DFT results

- Zn₄Ag (C2/m, #12), (001)-oriented surface, 5.5 Å film: HSE12s (remark: doubtful) density of states N(E) averaged over approximately EF ± 0.2 eV 0.344 states/eV per atom
- hcp Ag (P63/mmc), Mo substituting for Ag, 1 in 36: HSE06 density of states N(E) averaged over approximately EF ± 0.4 eV 0.249 states/eV per atom, spin polarisation near the Fermi level 3.63 %, net spin magnetic moment per cell 3.814 μB, maximum local spin moment 3.397 μB
- Ru6Al4SiGe (C2/m): r2SCAN crystal density 8.615 g/cm³, average nearest-neighbor distance 2.540 Å, lattice parameter a 8.409 Å, unit-cell edge length b 5.940 Å, length of lattice vector c 6.634 Å, lattice angle β of the conventional cell 108.5 °
- TaSi₂ (P3₂12, #153), Ta-site Ir (Ir_{Ta}), 1 in 9: HSE06 substitution energy 1.3 eV
- Pd₂Li (Fd-3m, #227), neutral Li vacancy (V_{Li}), 24-atom cell, Li-rich: PET-OMAD-S (machine-learned potential) energy of formation 2.5 eV
- InIr₂Hf (I4/mmm, #139), (100)-oriented surface, 6.4 Å film: MS-PBEl (remark: doubtful: it includes the strain energy of another functional's geometry) surface formation energy 2.1 J/m²
- AgPtMo₅Nb (Pmm2, #25), Ag-site In (In_{Ag}), 1 in 4: r2SCAN lattice parameter a 5.029 Å, unit-cell edge length b 5.044 Å, length of lattice vector c 5.048 Å, avg. dopant–NN distance (12 neighbors) 2.844 Å, relative change in mean atomic volume 0.518 %
- CoMgAs (Pnma, #62), (010)-oriented surface, 7.9 Å film: r2SCAN average nearest-neighbor distance 2.425 Å, slab thickness d between the centres of the outermost atoms 6.155 Å, closest atom–atom distance 2.219 Å
- IrFeTiHf (F-43m, #216), (110)-oriented surface, 4.4 Å film: MS-PBEl (remark: doubtful) density of states N(E) averaged over approximately EF ± 0.2 eV 0.893 states/eV per atom, spin polarisation near the Fermi level -33.26 %, maximum local spin moment 1.738 μB
- GaAl₂In₂P₃S₃ (Pmm2, #25): r2SCAN mean atomic volume 23 Å³ per atom
- ZrHfCTe (P-3m1, #164), Hf-site W (W_{Hf}), 1 in 8: r2SCAN+SOC (remark: doubtful: it includes the strain energy of another functional's geometry) substitution energy 2.9 eV
- EuH2 (Pnma), (010) surface, 5.4 Å film: PBEsol CBM depth below vacuum 1.6 eV